Formula; Space group; Functional; Mass density [g/cm³]; Average nearest-neighbor distance [angstrom]; a-axis length [angstrom]; b-axis length [angstrom]; c lattice constant [angstrom]; Mean bond length between the Cd site and its 4 nearest neighbours [angstrom]
triclinic Cd₂SiSeS₃; P1; DFT (r2SCAN); 4.218; 2.278; 5.487; 5.536; 6.728; 2.583